CH3CH on Rh(211) was studied in RPBE//rev-vdW-DF2 (remark: the same calculation in rev-vdW-DF2 missed its lab check), where its formation energy referenced to gas-phase CH4 and H2 equals 1.63 eV. atomic H adsorbed on Ru(0001) precovered with 2.9 tmm per nm² (1.02 nm² cell, tmm: trimethylenemethane) was studied in r²SCAN+rVV10//rev-vdW-DF2 (remark: the same calculation in rev-vdW-DF2 missed its lab check on clean surfaces), where its reaction energy of formation from gaseous H2 equals -0.53 eV and its ΔΔE_ads vs. clean surface (positive = weaker binding) equals 0.20 eV. RuHCl(CO)3 adsorbed on the (100) facet of RuAl with Al as the terminating layer was studied in optB88-vdW//rev-vdW-DF2 (remark: the same calculation in rev-vdW-DF2 missed its lab check; some starts fell apart, so it may be short-lived), where its ΔEf (vs. Ru(s), CH4(g), H2O(g), HCl(g), H2(g)) equals 2.16 eV. SiH3 on the Si-terminated TiSi2(111) slab (Strukturbericht C54, initial Cl adatom density 7.3 per nm²) (lateral cell area: 1.36 nm²) was studied in optB88-vdW//rev-vdW-DF2 (remark: the same calculation in rev-vdW-DF2 missed its lab check on clean surfaces; the surface itself rearranges; the layer rearranges into a lower form than its reference; an adsorbed state may be short-lived; the layer has a lower arrangement that the search missed; may include a further rebuilding of the surface), where its formation energy referenced to gas-phase SiH4 and H2 equals -0.46 eV and its ΔΔE_ads vs. clean surface (positive = weaker binding) equals -0.12 eV. one Cl atom replacing one O atom in amorphous In-Ga-Zn oxide (In:Ga:Zn atomic ratio 1:4:1) (O position with first-shell Ga at 1.83, 1.87 Å and In at 2.25 Å in the undefected host, EF at the CB minimum, (1/2)Cl2 and (1/2)O2 as energy references) was studied in HISS (remark: a learned potential made the glass; not checked against measurements; one site in one model), where its E^f (q = +1) equals 2.64 eV and its E^f (q = -1) equals 3.05 eV. F_O in amorphous In-Zn oxide (In:Zn = 1:2) (at an O site originally bonded to Zn at 1.93 Å, Zn at 2.07 Å, Zn at 2.07 Å, Zn at 2.15 Å, Zn at 2.16 Å, Fermi level at the conduction band minimum, against ½F2 and ½O2) was studied in DD-PBE0 (remark: a learned potential made the glass; not checked against measurements; one site in one model), where its E^f (q = +1) equals -0.80 eV. Within DFT-r2SCAN, the N_O defect in melt-quenched amorphous InGaZnO4 (quench rate: 270 K/ps) (nearest neighbors of the original O atom: Ga (1.84 Å), Zn (2.05 Å), In (2.14 Å), Zn (2.18 Å), EF = EC, vs. ½N2 and ½O2) (remark: a learned potential made the glass; not checked against measurements, and a related check on crystals missed; one site in one model; the holes would rather be in the valence band) is found to have an E^f (q = +1) of 6.15 eV. Within HSE06 (relaxed in HSE06), F_O in amorphous In-Ga oxide (In:Ga = 1:5) (O position with first-shell Ga at 1.87, 1.91, 1.92 Å in the undefected host, EF at the CB minimum, (1/2)F2 and (1/2)O2 as energy references) (remark: a learned potential made the glass; not checked against measurements; one site in one model; includes a lasting rearrangement of the glass) is found to have an E^f (q = +1) of -0.49 eV and an E^f (q = -1) of 0.97 eV. Hf(cyclo[CCHCHCHCH]) adsorbed on Hf/N-terminated HfN(100) was studied in RPBE//rev-vdW-DF2 (remark: the same calculation in rev-vdW-DF2 missed its lab check; the program warned about an electronic state), where its E_form (ref. Hf(s), CH4(g), H2(g)) equals 6.85 eV. Within RPBE//rev-vdW-DF2, O* on Si-terminated NbSi2(10-12) (* = surface-bound atom) (remark: the same calculation in rev-vdW-DF2 missed its lab check; the surface itself rearranges) is found to have a formation energy referenced to gas-phase H2O and H2 of -0.98 eV. gallium vacancy in the vicinity of the interface between a pseudomorphic Al0.5Ga0.5N layer and GaN(0001) (6.0 Å into the Al0.5Ga0.5N from interface 2, the N face, (000-1), of GaN against Al0.5Ga0.5N, at a site bonded to 4 N, Fermi level at the VBM of GaN, against α-Ga) was studied in DFT-r2SCAN (remark: one site in one model; a nearby site is lower; a lower state of another sort isn't counted; not checked against measurements), where its defect formation energy E_f for q = -3 equals 10.73 eV. Within rev-vdW-DF2, Al(CH3) on Al/Ni-terminated NiAl(110) in the presence of preadsorbed chlorine (7.5 × 10¹⁴ atoms/cm²) (lateral cell area: 0.94 nm²) (remark: this method missed its lab check on clean surfaces) is found to have an E_form (ref. Al(s), CH4(g), H2(g)) of -0.96 eV and a ΔΔE_ads vs. clean surface (positive = weaker binding) of -0.65 eV.